DFT results

formula	space group	system	method	remark	log10 of the defect diffusivity in the basal plane in cm²/s at 300 °C
WSi₂	I4/mmm	Wᵢ center	r2SCAN + transition-state theory with r2SCAN vibrations	this method missed its lab check on diffusion in compounds; its lowest form is W on Si's site plus Si interstitial; a lower path may exist	-16.3